Compound & Case & Theory & Remark & Infrared intensity (per cell, field normal to the surface) [km/mol] \\
\hline
amorphous SiO2 with 4.1 OH/nm² & band of the Si-O stretch of O bonded to Hf and Si (mixed with the Si-O stretch of OH bonded to Si; antisymmetric Hf-O stretch of O bonded to Hf and Si; the lower in wavenumber of 2 such; one mode per cell) at the reacting site after the step O-H* + O-HfBr3* → (O)2HfBr2* + HBr (earlier: HfBr4 binds at O-H and loses Br as HBr), in-plane cell area of 1.5 nm² & rev-vdW-DF2 & not checked against measurements; one small patch, and a learned potential made the glass; the product may have lower forms & 4.3 \\